[r2SCAN+rVV10] C4H6FN3Zn in I-42d, #122: principal EFG component V_zz at the Zn site = -3.10 ×10²¹ V/m², EFG asymmetry parameter η at the Zn site = 0.40, unsigned quadrupole coupling constant (QCC) of Zn = 9.15 MHz, highest-frequency Zn NQR line = 2.66 MHz, principal EFG component V_zz at the F site = 7.07 ×10²¹ V/m², EFG asymmetry parameter η at the F site = 0.11
[r2SCAN+rVV10] KTlReBr6 in P-31c, #163: principal EFG component V_zz at the K site = 1.12 ×10²¹ V/m², EFG asymmetry parameter η at the K site = 0.00, unsigned quadrupole coupling constant (QCC) of K = 1.63 MHz, highest-frequency K NQR line = 0.813 MHz, principal EFG component V_zz at the Tl site = 4.15 ×10²¹ V/m², EFG asymmetry parameter η at the Tl site = 0.00
[DFT-r2SCAN] Sr3ZnRhO6 in R-3c, #167: principal EFG component V_zz at the Sr site = 4.00 ×10²¹ V/m², EFG asymmetry parameter η at the Sr site = 0.16, unsigned quadrupole coupling constant (QCC) of Sr = 29.5 MHz, highest-frequency Sr NQR line = 4.91 MHz, principal EFG component V_zz at the Zn site = -3.54 ×10²¹ V/m², EFG asymmetry parameter η at the Zn site = 0.00
[DFT-r2SCAN] Mg4RuIrSi2 in P-6m2, #187: principal EFG component V_zz at the Ru site = -9.91 ×10²¹ V/m², EFG asymmetry parameter η at the Ru site = 0.00, unsigned quadrupole coupling constant (QCC) of Ru = 110 MHz, highest-frequency Ru NQR line = 33.1 MHz
[DFT-r2SCAN] NaCuPaSe4 in P21/m: principal EFG component V_zz at the Na site = -0.63 ×10²¹ V/m², EFG asymmetry parameter η at the Na site = 0.84, unsigned quadrupole coupling constant (QCC) of Na = 1.58 MHz, highest-frequency Na NQR line = 0.878 MHz, principal EFG component V_zz at the Cu site = -4.34 ×10²¹ V/m², EFG asymmetry parameter η at the Cu site = 0.56
[DFT-r2SCAN] Na6UO6 in R-3, #148: principal EFG component V_zz at the Na site = -1.56 ×10²¹ V/m², EFG asymmetry parameter η at the Na site = 0.84, unsigned quadrupole coupling constant (QCC) of Na = 3.93 MHz, highest-frequency Na NQR line = 2.18 MHz, principal EFG component V_zz at the U site = -3.60 ×10²¹ V/m², EFG asymmetry parameter η at the U site = 0.00
[DFT-r2SCAN] MnCo6Al5 in Cmmm: principal EFG component V_zz at the Mn site = -1.09 ×10²¹ V/m², EFG asymmetry parameter η at the Mn site = 0.35, unsigned quadrupole coupling constant (QCC) of Mn = 8.73 MHz, highest-frequency Mn NQR line = 2.56 MHz
[DFT-r2SCAN] Ag2PdCl2F2 in Cmce: principal EFG component V_zz at the F site = 15.0 ×10²¹ V/m², EFG asymmetry parameter η at the F site = 0.46
[r2SCAN+rVV10] InS in Immm: principal EFG component V_zz at the In site = -16.9 ×10²¹ V/m², EFG asymmetry parameter η at the In site = 0.85, unsigned quadrupole coupling constant (QCC) of In = 315 MHz, highest-frequency In NQR line = 49.3 MHz, principal EFG component V_zz at the S site = -3.32 ×10²¹ V/m², EFG asymmetry parameter η at the S site = 0.41
[r2SCAN+rVV10] Ag3Cr(NH3)6(CN)6·2H2O in P-1: principal EFG component V_zz at the Cr site = -0.95 ×10²¹ V/m², EFG asymmetry parameter η at the Cr site = 0.40, unsigned quadrupole coupling constant (QCC) of Cr = 3.46 MHz, highest-frequency Cr NQR line = 1.78 MHz, principal EFG component V_zz at the O site = -14.2 ×10²¹ V/m², EFG asymmetry parameter η at the O site = 0.82
[DFT-r2SCAN] Ti2Pd9Te in P4/mmm, #123: principal EFG component V_zz at the Ti site = -0.06 ×10²¹ V/m², EFG asymmetry parameter η at the Ti site = 0.00, unsigned quadrupole coupling constant (QCC) of Ti = 0.359 MHz, highest-frequency Ti NQR line = 0.077 MHz
[r2SCAN+rVV10] La4Bi2SbSe in P2/m, #10: principal EFG component V_zz at the Sb site = 1.75 ×10²¹ V/m², EFG asymmetry parameter η at the Sb site = 0.72, unsigned quadrupole coupling constant (QCC) of Sb = 23.0 MHz, highest-frequency Sb NQR line = 6.36 MHz, principal EFG component V_zz at the Se site = 1.73 ×10²¹ V/m², EFG asymmetry parameter η at the Se site = 0.28